| crystal | space group | theory | result |
|---|---|---|---|
| CoZrB₄ | No. 55 | DFT (r2SCAN) | Zr 4d partial density of states at the Fermi level per eV per Zr atom 0.40; Co 3d partial density of states at the Fermi level per eV per Co atom 0.94; B 2p partial density of states at the Fermi level per eV per B atom 0.11 |
| MgLa₄Ge₂ | No. 9 | DFT (r2SCAN) | La 5d partial density of states at the Fermi level per eV per La atom 1.01; La 4f partial density of states at the Fermi level per eV per La atom 0.080; Ge 4s partial density of states at the Fermi level per eV per Ge atom 0.019; Ge 4p partial density of states at the Fermi level per eV per Ge atom 0.18 |
| Au₅AgSb₆ | No. 12 | DFT (r2SCAN) | Ag 4d partial density of states at the Fermi level per eV per Ag atom 0.079; Au 5d partial density of states at the Fermi level per eV per Au atom 0.13; Sb 5s partial density of states at the Fermi level per eV per Sb atom 0.035; Sb 5p partial density of states at the Fermi level per eV per Sb atom 0.67 |
| ordered ScSb₀.₅P₀.₅ | No. 194 | DFT (r2SCAN) | Sc 3d partial density of states at the Fermi level per eV per Sc atom 0.32; Sb 5s partial density of states at the Fermi level per eV per Sb atom 0.001; Sb 5p partial density of states at the Fermi level per eV per Sb atom 0.19; P 3p partial density of states at the Fermi level per eV per P atom 0.050 |
| IrMnGe | No. 189 | DFT (r2SCAN) | Mn 3d partial density of states at the Fermi level per eV per Mn atom 0.22; Ir 5d partial density of states at the Fermi level per eV per Ir atom 0.44; Ge 4s partial density of states at the Fermi level per eV per Ge atom 0.064; Ge 4p partial density of states at the Fermi level per eV per Ge atom 0.25 |
| Ga₄AuPt₃Ba₂ | No. 115 | DFT (r2SCAN) | Ba 5d partial density of states at the Fermi level per eV per Ba atom 0.55; Pt 5d partial density of states at the Fermi level per eV per Pt atom 0.29; Au 5d partial density of states at the Fermi level per eV per Au atom 0.11; Ga 4s partial density of states at the Fermi level per eV per Ga atom 0.071; Ga 4p partial density of states at the Fermi level per eV per Ga atom 0.62 |
| InCdLi₆ | No. 38 | DFT (r2SCAN) | Cd 4d partial density of states at the Fermi level per eV per Cd atom 0.006; In 5s partial density of states at the Fermi level per eV per In atom 0.052; In 5p partial density of states at the Fermi level per eV per In atom 0.91 |
| Sc7Ni3 | P63mc | DFT (r2SCAN) | Sc 3d partial density of states at the Fermi level per eV per Sc atom 1.35; Ni 3d partial density of states at the Fermi level per eV per Ni atom 0.37 |